Calculated properties

We ran HSE06 on magnesium- and tantalum-codoped wurtzite GaN, with 8.33% and 4.17% of cation sites occupied, respectively (zero pressure, one Ga42Mg4Ta2N48 SQS, single-domain state) (remark: the same calculation in r2SCAN+rVV10 missed its lab check) and found that its d33 is 3.5 pm/V, its d31 is -1.6 pm/V, its d15 is -3.0 pm/V and its d33,f (clamped film, along c) is 2.56 pm/V.
We ran r2SCAN+rVV10 on boron- and lutetium-codoped wurtzite AlN, with 4.17% and 4.17% of cation sites occupied, respectively (zero pressure, one Al44B2Lu2N48 SQS, single-domain state) (remark: this method missed its lab check) and found that its d33 is 5.5 pm/V, its d31 is -2.3 pm/V, its d15 is -2.5 pm/V and its d33,f (clamped film, along c) is 4.12 pm/V.
We ran r2SCAN on vacancy-compensated Be-doped Pca2₁ HfO2, Be on 3.12% of cation sites and vacancies on 1.56% of O sites (at zero stress, single quasirandom Hf31BeO63 supercell without domain walls, tensor axes: 1 long axis, 3 along P (P = 0 in fluorite)) (remark: not checked against measurements) and found that its d33 is -2.6 pm/V, its d31 is -3.8 pm/V, its d32 is -1.8 pm/V, its d15 is -3.0 pm/V, its d24 is 5.8 pm/V and its d33,f (clamped film, along c) is -4.14 pm/V.
We ran LDA on polar orthorhombic (Pca21) Hf0.5Zr0.5O2 with N on 3.12% of the anion sites and compensating vacancies on 1.56% of the O sites (stress-free, one quasi-random Hf16Zr16O61N2 cell, single domain, axis 1 the long one and 3 along the polarization as counted from fluorite) (remark: not checked against measurements) and found that its d33 is -2.1 pm/V, its d31 is -0.7 pm/V, its d32 is -2.3 pm/V, its d15 is -1.2 pm/V, its d24 is 8.4 pm/V and its d33,f (clamped film, along c) is -3.13 pm/V.
We ran r2SCAN on polar orthorhombic (space group No. 29) HfO2 co-substituted with Y (6.25% of cation sites) and Sc (6.25% of cation sites) plus compensating O-site vacancies (3.12% of O sites) (at zero stress, single quasirandom Hf28Y2Sc2O62 supercell without domain walls, tensor axes: 1 long axis, 3 along P (P = 0 in fluorite)) (remark: not checked against measurements) and found that its d33 is -1.2 pm/V, its d31 is -2.0 pm/V, its d32 is -2.0 pm/V, its d15 is -1.4 pm/V, its d24 is 7.0 pm/V and its d33,f (clamped film, along c) is -2.43 pm/V.
When vacancy-compensated Er-doped Pca2₁ HfO2, Er on 12.5% of cation sites and vacancies on 3.12% of O sites (at zero stress, single quasirandom Hf28Er4O62 supercell without domain walls, tensor axes: 1 long axis, 3 along P (P = 0 in fluorite)) is calculated with r2SCAN (remark: not checked against measurements), the d33 is -0.7 pm/V, the d31 is -0.1 pm/V, the d32 is -2.5 pm/V, the d15 is 1.7 pm/V, the d24 is 8.0 pm/V and the d33,f (clamped film, along c) is -1.56 pm/V.
We ran r2SCAN+rVV10 on Pca2₁ HfO2 with 75% Zr on the cation sites (at zero stress, single quasirandom Zr24Hf8O64 supercell without domain walls, tensor axes: 1 long axis, 3 along P (P = 0 in fluorite)) (remark: not checked against measurements) and found that its d33 is -2.5 pm/V, its d31 is -2.4 pm/V, its d32 is -2.7 pm/V, its d15 is -2.7 pm/V, its d24 is 7.8 pm/V and its d33,f (clamped film, along c) is -4.15 pm/V.
When wurtzite Al0.67Sc0.33N with Zn on 8.33% of the cation sites and O on 8.33% of the anion sites (stress-free, one quasi-random Al28Sc16Zn4N44O4 cell, single domain) is calculated with LDA (remark: the same calculation in r2SCAN+rVV10 missed its lab check), the d33 is 41.1 pm/V, the d31 is -13.9 pm/V, the d15 is -2.3 pm/V and the d33,f (clamped film, along c) is 19.11 pm/V.
When wurtzite-structure Al0.83Sc0.17N with 2.08% of its cation sites occupied by Lu (zero pressure, one Al39Sc8LuN48 SQS, single-domain state) is calculated with HSE06 (remark: the same calculation in r2SCAN+rVV10 missed its lab check), the d33 is 10.9 pm/V, the d31 is -4.2 pm/V, the d15 is -2.8 pm/V and the d33,f (clamped film, along c) is 7.09 pm/V.
We ran r2SCAN on wurtzite AlN with Ca on 8.33% of the cation sites and Ti on 8.33% of the cation sites (stress-free, one quasi-random Al40Ca4Ti4N48 cell, single domain) (remark: the same calculation in r2SCAN+rVV10 missed its lab check) and found that its d33 is 7.8 pm/V, its d31 is -3.0 pm/V, its d15 is -2.9 pm/V and its d33,f (clamped film, along c) is 5.45 pm/V.
We ran r2SCAN+rVV10 on polar orthorhombic Hf0.5Zr0.5O2 (space group Pca2_1) with 6.25% of the cations replaced by Gd and 6.25% by Ta (at zero stress, single quasirandom Hf14Zr14Gd2Ta2O64 supercell without domain walls, tensor axes: 1 long axis, 3 along P (P = 0 in fluorite)) (remark: not checked against measurements) and found that its d33 is -2.7 pm/V, its d31 is -2.8 pm/V, its d32 is -2.3 pm/V, its d15 is -2.7 pm/V, its d24 is 8.1 pm/V and its d33,f (clamped film, along c) is -4.34 pm/V.
When strontium- and titanium-codoped wurtzite GaN, with 4.17% and 4.17% of cation sites occupied, respectively (zero pressure, one Ga44Sr2Ti2N48 SQS, single-domain state) is calculated with PBEsol (remark: the same calculation in r2SCAN+rVV10 missed its lab check), the d33 is 3.5 pm/V, the d31 is -1.7 pm/V, the d15 is -3.6 pm/V and the d33,f (clamped film, along c) is 2.44 pm/V.
When polar orthorhombic (Pca21) ZrO2 with Mn on 9.38% of the cation sites and compensating vacancies on 4.69% of the O sites (stress-free, one quasi-random Zr29Mn3O61 cell, single domain, axis 1 the long one and 3 along the polarization as counted from fluorite) is calculated with LDA (remark: not checked against measurements; a more distorted form of the stress-free polar phase is lower), the d33 is -1.7 pm/V, the d31 is 6.6 pm/V, the d32 is -3.9 pm/V, the d15 is 5.8 pm/V, the d24 is 19.7 pm/V and the d33,f (clamped film, along c) is -1.29 pm/V.
When polar orthorhombic (space group No. 29) ZrO2 co-substituted with Y (6.25% of cation sites) and Sc (6.25% of cation sites) plus compensating O-site vacancies (3.12% of O sites) (at zero stress, single quasirandom Zr28Y2Sc2O62 supercell without domain walls, tensor axes: 1 long axis, 3 along P (P = 0 in fluorite)) is calculated with r2SCAN (remark: not checked against measurements; a more distorted form of the stress-free polar phase is lower), the d33 is -0.9 pm/V, the d31 is -0.4 pm/V, the d32 is -3.8 pm/V, the d15 is -0.6 pm/V, the d24 is 10.6 pm/V and the d33,f (clamped film, along c) is -2.30 pm/V.
When wurtzite AlN with Mg on 16.7% of the cation sites and Si on 16.7% of the cation sites (stress-free, one quasi-random Al32Mg8Si8N48 cell, single domain) is calculated with r2SCAN (remark: the same calculation in r2SCAN+rVV10 missed its lab check), the d33 is 5.3 pm/V, the d31 is -2.2 pm/V, the d15 is -2.6 pm/V and the d33,f (clamped film, along c) is 4.01 pm/V.
When polar orthorhombic (Pca21) Hf0.5Zr0.5O2 with Ti on 9.38% of the cation sites (stress-free, one quasi-random Zr15Hf14Ti3O64 cell, single domain, axis 1 the long one and 3 along the polarization as counted from fluorite) is calculated with LDA (remark: not checked against measurements), the d33 is -3.7 pm/V, the d31 is -5.2 pm/V, the d32 is -2.5 pm/V, the d15 is -5.3 pm/V, the d24 is 8.7 pm/V and the d33,f (clamped film, along c) is -5.83 pm/V.